| Crystal | Space group | System | Theory | Remark | Result | measured |
|---|---|---|---|---|---|---|
| 1T-platinum diselenide | P3̄m1 | 2D form, 2-layer-thick film | vdW-DF-cx | - | ionization energy 4.9 eV | - |
| CaMg₂AsN | C2/m | - | DFT-PBE | - | mean distance from N to its 4 nearest neighbours 2.157 Å; mean distance from As to its 4 nearest neighbours 2.750 Å | - |
| Cu2InGaO4 | Pmma | neutral In vacancy, 32-atom cell | DFT (r2SCAN) | - | mean outward shift of the defect site's first shell of neighbours 0.104 Å; largest shift of a host atom 0.150 Å | - |
| MoNiSi | F4̄3m | Co incorporated on the Ni sublattice (CoNi), 25% Co doping | DFT-PBE | - | density of states within about 0.4 eV of the Fermi level 1.062 states/eV per atom; spin polarisation near the Fermi level 27.17 %; net spin moment of the cell 5.38 μB; largest spin moment on one atom 0.882 μB | - |
| LaAu(010) | Cmcm | thickness t = 17.0 Å | DFT-PBEsol | - | mean distance to the nearest neighbour 3.092 Å; distance between the film's outermost nuclei 14.39 Å; shortest distance between two atoms 3.027 Å | - |
| B2 CoAl | Pm-3m | - | MEAM (force field) | - | shear modulus (Hill average) 110.8 GPa; Young's modulus (Hill average) 270.8 GPa; elastic constant C11 267.5 GPa; elastic constant C12 110.1 GPa; elastic constant C44 139.3 GPa; Poisson's ratio (Hill average) 0.222 | Young's modulus 294 GPa (B2) |
| LaC2 | - | (110) film, about 14 Å thick, with Ce for the outermost La | DFT-PBE | - | density of states within about 0.2 eV of the Fermi level 1.112 states/eV per atom; spin polarisation near the Fermi level 64.03 %; largest spin moment on one atom 0.802 μB | - |
| SiGe₃N₄O₂ | P1 | - | DFT-PBEsol | - | calculated band gap 3.3 eV | - |
| InGaAl₂N₄ | Pm | - | DFT-PBE | - | volume 12 Å³ per atom | - |
| AlSi₂TaO₈ | I4̄m2 | neutral Al-on-Si antisite (AlSi) (site 2 of 2), 24-atom host supercell, chemical potentials taken from the elemental phases | LAK | doubtful: it includes the strain energy of another functional's geometry | formation energy 3.0 eV | - |
| In₄Ga₃BAl₂Sb₁₀ | C2 | - | DFT (LDA) | doubtful: it includes the strain energy of another functional's geometry | formation energy 0.0 eV per atom | - |
| ScAlN2 | P3m1 | S substituting for N (site 3 of 6), 1 in 18 | revPBE | - | net spin moment of the cell 1 μB; largest spin moment on one atom 0.144 μB | - |
| SiGe | Pm | - | DFT-PBE | - | lattice constant a 6.866 Å; lattice constant b 3.968 Å; lattice constant c 6.867 Å | - |
| LiMg₆GaO₈ | P4/mmm | - | r²SCAN0 | - | calculated widest gap near the Fermi level 5.306 eV; calculated gap between filled and empty levels 5.306 eV | - |
| LaSH | P4/nmm | - | DFT (r2SCAN) | - | electron effective mass 0.44 electron masses | - |
| LaYAl₂O₆ | Imm2 | Hg incorporated on the Al sublattice (HgAl), sublattice concentration 1/8 | DFT-PBE | - | lattice constant a 5.389 Å; lattice constant b 7.802 Å; lattice constant c 5.418 Å; mean distance from the doped site to its 6 nearest neighbours 2.202 Å; change in volume per atom 5.276 % | - |
| Ag₂Al₅(112̄0) | R3̄m | thickness t = 4.3 Å | DFT (r2SCAN) | - | work function 4.3 eV | - |
| GaAlO₃(112̄0) | R3c | thickness t = 4.9 Å | HSE06@PBE | - | electron affinity 4.4 eV | - |
| Mg2SnSiN4 | I-4 | - | WC | - | electron effective mass 0.25 electron masses | - |
| Pb₂TeSe | - | 2D form | GFN1-xTB (tight binding) | doubtful: the cell and its end members may not have kept one structure | energy of mixing from PbSe and PbTe as such sheets 37.83 meV/atom | - |
| HfGeSi₄N₈ | I4̄ | - | MACE-MPA-0 (machine-learned potential) | - | volume 11 Å³ per atom | - |
| Ga₂AlPAs₂ | P3m1 | - | DFT-PBE | - | lattice constant a 4.005 Å; lattice constant c 9.800 Å; density 4.237 g/cm³; mean distance to the nearest neighbour 2.432 Å; shortest distance between two atoms 2.385 Å | - |
| ferroelectric lithium niobate(112̄0) | - | thickness t = 7.8 Å | WC | - | electron affinity 4.2 eV | LiNbO3 (R3c): electron affinity 1.5 eV |
| HfSnO₄(100) | Cmmm | thickness t = 3.4 Å | DFT-PBE | - | surface energy 1.5 J/m² | - |